Computed values

Calculations on an In atom (bonded to 6 O; 3.56 Å from the defect) at an O vacancy (charge 0; the missing O was bonded to 2 In and 1 Ga; nearest metals Ga at 1.1 Å, In at 2.0 Å, In at 3.0 Å, Zn at 3.2 Å and In at 3.6 Å) in melt-quenched amorphous InGaZnO4 (quench rate 270 K/ps) with LAK on r2SCAN geometries (remark: such values missed their lab check, which had only other elements; a learned potential made the glass; includes a lasting rearrangement of the glass) yield a quadrupole coupling C_Q of ¹¹⁵In of -125 MHz.